With HSE06, we obtain for V_O–N complex near the a-SiO₂/a-InGaZnO₄ interface, model 2 (a-SiO₂ side of interface 1, d = 0.4 Å) (remark: one site in one model) an integrated spin density in charge state +1 of 0.00 Bohr magnetons, a nearest-neighbor distance of the N atom, to O, charge state +1 of 1.491 Å and an IAO atomic charge of N for the defect in charge state +1 of -0.62 e.
Calculations on interstitial H near the interface of SiO₂ with the polar 4H-SiC faces, (0001) and (000-1) (1.6 Å into the amorphous SiO2 from interface 1, the Si face, (0001), of 4H-SiC against SiO2, bonded to 1 O at charge +1, bonded to 1 Si at charge -1) with HSE06 (remark: one site in one model) yield an integrated spin density in charge state +1 of 0.00 Bohr magnetons, a nearest-neighbor distance of the H atom, to O, charge state +1 of 1.012 Å and an IAO atomic charge of H for the defect in charge state +1 of 0.41 e.